Q: What does ωB97M-V/C-PCM//B3LYP-D4 give for the aqueous cleavage of the Ge-O bond of Ge(OH)3-OGe(OH)3 (a cluster model of GeO2) by acid hydrolysis with H3O⁺ (1 further explicit water, etchant at 1 mol/L, associative path) (remark: this method missed its lab check; the change with temperature is unreliable; with so few waters the barrier may be far off)?
A: The log10 of the Eyring rate per bond in s⁻¹ (80 °C, 1 mol/L of etchant) is 4.2 and the log10 of the Eyring rate per bond in s⁻¹ (160 °C, 1 mol/L of etchant) is 4.2.

Task: estimate the harmonic transition-state theory on rev-vdW-DF2 result for the surface step NH3* + F* → NH2* + HF* on the Al/Cu-terminated (001) surface of η2-CuAl, indexed with b < c < a (remark: this method missed its lab check on barriers; a lower minimum lies just before the saddle).
Answer: log10 of the forward rate constant in s⁻¹ (200 °C, per site at unit coverages) -5.7, log10 of the forward rate constant in s⁻¹ (300 °C, per site at unit coverages) -2.6 and log10 of the forward rate constant in s⁻¹ (400 °C, per site at unit coverages) -0.4

Q: What does detailed balance with unit sticking on RPBE//rev-vdW-DF2 give for Al(CH3CH(CH2)CH3)Br2 on an Al-terminated D0₂₃-ZrAl3(110) slab (remark: the same calculation in rev-vdW-DF2 missed its lab check on binding energies)?
A: The log10 of the desorption rate constant in s⁻¹ (200 °C) is 8.2, the log10 of the desorption rate constant in s⁻¹ (300 °C) is 9.9 and the log10 of the desorption rate constant in s⁻¹ (400 °C) is 11.0.

Task: estimate the PBEsol ΔSCF on r2SCAN+rVV10 geometries result for a C atom (bonded to 3 H and Si; one of 6 alike) of intact adsorbed SiMe3(NHSiMe3) on bare monoclinic ZrO2(-111) (coverage 0.75 per nm²) (remark: not checked against measurements; at best metastable, as a reacted form is lower).
Answer: core-level C 1s binding-energy shift (relative to C bonded to 3 H and Si in gaseous SiMe3(NHSiMe3)) -0.02 eV